## W$_{5}$MoIr$_{5}$Cu in Pm, no. 6, neutral vacant tungsten site (VW) (site 1 of 5), 24-atom cell
HSE06 hybrid DFT results
N(E) within ~0.4 eV of E$_{F}$: 0.573 states/eV per atom

## La$_{2}$Co$_{2}$Ge$_{2}$N in C2/m, no. 12, (010) slab, 3.9 Å film
SevenNet-0 (machine-learned potential) results
surface energy γ: 1.0 J m-2

## Zr$_{2}$Zn$_{3}$Ga$_{3}$ in Pmmm, no. 47, substitutional thallium on the gallium site (TlGa) (next to 2 Ga, 6 Zn and 4 Zr), 1 in 12
WC results
N(E) within ~0.4 eV of E$_{F}$: 0.264 states/eV per atom

## YScIn$_{2}$N$_{4}$ in P2/m, no. 10, neutral vacant nitrogen site (VN) (next to 3 In, 2 Sc and 1 Y), 32-atom cell, from the pure elements
r2SCAN meta-GGA results
formation enthalpy: 3.0 eV

## PbRuO3 in P63mc
SG4 results
N(E) within ~0.4 eV of E$_{F}$: 0.574 states/eV per atom

## InGaSSe in C2/m, no. 12, neutral vacant gallium site (VGa), 24-atom cell
r²SCAN+D3(BJ) results
cell spin magnetic moment: 1 Bohr magnetons
maximum site-projected spin moment: 0.399 Bohr magnetons

## FeCo$_{2}$Pt in P4/mmm, no. 123, substitutional zinc on the iron site (ZnFe), 25% Zn
AM05 results
N(E) within ~0.4 eV of E$_{F}$: 1.147 states/eV per atom
degree of spin polarisation around E$_{F}$: -47.58 %
cell spin magnetic moment: 22.12 Bohr magnetons
maximum site-projected spin moment: 2.717 Bohr magnetons

## Fe11Si5 in Pm-3m
PBEsol+DMFT results
largest long-lived d-shell local moment in the paramagnetic state: 2.349 Bohr magnetons
largest unscreened (instantaneous) d-shell local moment: 2.611 Bohr magnetons

## Ru3Co2Al5 in P2/m
HSE06 hybrid DFT results
N(E) within ~0.4 eV of E$_{F}$: 0.346 states/eV per atom

## Ge$_{2}$N$_{2}$O in Cmc2$_{1}$, no. 36, substitutional bromine on the oxygen site (BrO), 12.5% Br
DFT (PBEsol) results
calculated maximum gap around the Fermi energy: 2.419 eV
calculated energy gap between occupied and unoccupied states: 0.000 eV

## NbCl3Br in C2/m, neutral Br-on-Cl antisite (2-fold site), 30-atom cell
HSE06+D3(BJ) results
calculated maximum gap around the Fermi energy: 2.005 eV
calculated energy gap between occupied and unoccupied states: 2.005 eV

## AsP3 in Cm, sheet, 4 layers
DFT-LDA results
remark: doubtful
valence band maximum below the vacuum level: 5.5 eV

## Mg$_{2}$Pt in I4/mcm, no. 140, (101) slab, 18.9 Å film
HSE06 hybrid DFT results
remark: doubtful
N(E) within ~0.2 eV of E$_{F}$: 0.283 states/eV per atom

## ScAg$_{8}$ in I4/mmm, no. 139, neutral scandium-on-silver antisite defect (ScAg) (next to 11 Ag and 1 Sc), 27-atom cell
HSE12s results
N(E) within ~0.4 eV of E$_{F}$: 0.421 states/eV per atom

## FeCuO$_{3}$ in R$\bar{3}$, no. 148, neutral interstitial iron (Fe$_\text{i}$), 40-atom cell
DFT (PBEsol) results
remark: not the ground state; doubtful: the moment doesn't fit the electron count, so bands are partly filled on this k-mesh
cell spin magnetic moment: 21.9 Bohr magnetons
maximum site-projected spin moment: 1.661 Bohr magnetons

## YCuSTe in R$\bar{3}$m, no. 166
PBEsol0 results
calculated maximum gap around the Fermi energy: 2.669 eV
calculated energy gap between occupied and unoccupied states: 2.669 eV

## CaPb$_{2}$Te$_{3}$, slab cut parallel to the (010) plane, about 10 Å thick, with Sr for the outermost Ca
DFT (PBEsol) results
average distance from each atom to its closest neighbor: 3.143 Å
thickness between the outermost atoms: 6.492 Å
nearest-neighbour separation between a substitutional atom and the host film: 3.189 Å

## VHf$_{3}$NbC$_{5}$ in Imm2, no. 44, (010) slab, 4.5 Å film
rev-vdW-DF2 results
work function: 3.5 eV

## Pd$_{5}$BiSe$_{2}$, 2D sheet
BEEF-vdW results
work function: 5.0 eV

## HfSn$_{3}$O$_{8}$ in Cm, no. 8, neutral vacant oxygen site (VO) (site 8 of 8), 36-atom cell, from the pure elements
OFR2 results
remark: doubtful: it includes the strain energy of another functional's geometry
formation enthalpy: 4.9 eV

## Zr$_{2}$Co$_{3}$Al in P6$_{3}$/mmc, no. 194
r²SCAN+rVV10 results
formation energy: -0.3 eV atom⁻¹

## VRh in P4/mmm, no. 123, (101) slab, 8.7 Å film
HSE06 hybrid DFT results
calculated bandgap: 0.0 eV

## CrSnO$_{2}$ in R$\bar{3}$m, no. 166, substitutional fluorine on the oxygen site (FO), 1 in 14
r²SCAN+rVV10 results
remark: doubtful
N(E) within ~0.4 eV of E$_{F}$: 0.138 states/eV per atom

## Cd$_{2}$ZnS$_{3}$ in P6$_{3}$mc, no. 186, (10$\bar{1}$0) slab, 3.5 Å film
HSE06 hybrid DFT results
calculated minimum direct band gap: 3.139 eV

## HfIr$_{2}$Zn in Fm$\bar{3}$m, no. 225, neutral vacant hafnium site (VHf), 32-atom cell, from the pure elements
HSE06 hybrid DFT results
remark: doubtful: it includes the strain energy of another functional's geometry
formation enthalpy: 6.1 eV

## VTaCSe$_{2}$ in P3m1, no. 156
rVV10 results
formation energy: -0.7 eV atom⁻¹

## Sr$_{4}$Pd$_{4}$Au$_{4}$As$_{4}$Bi$_{3}$Sb in I4mm, no. 107
HSE06 hybrid DFT results
N(E) within ~0.4 eV of E$_{F}$: 0.353 states/eV per atom
excess enthalpy over a mechanical mixture of P4/nmm SrPdAuAsSb and P4/nmm SrPdAuAsBi: -2.763 meV per atom

## Co$_{2}$AgCu in I4/mmm, no. 139, (100) slab, 5.3 Å film
r2SCAN meta-GGA results
work function: 4.4 eV

## MgMn$_{2}$F$_{6}$ in R$\bar{3}$, no. 148, (10$\bar{1}$1) slab, 9.2 Å film
HSE06 hybrid DFT results
magnetic moment: 1.1 μB per atom

## Ti$_{3}$Se$_{4}$ in P6$_{3}$/m, no. 176, substitutional carbon on the selenium site (CSe) (6-fold site), 1 in 16
PET-OMat-S (machine-learned potential) results
ΔE$_{sub}$: 1.9 eV

## Sr$_{4}$Hf$_{2}$Ti$_{2}$O$_{11}$ in Pm, no. 6
HSE06 hybrid DFT results
remark: doubtful: it includes the strain energy of another functional's geometry
formation energy: -3.2 eV atom⁻¹

## Cu$_{3}$SbSe$_{4}$ in Pmn2$_{1}$, no. 31, substitutional bismuth on the selenium site (BiSe) (site 1 of 3), 1 in 16
PET-OMAD-S (machine-learned potential) results
ΔE$_{sub}$: 1.0 eV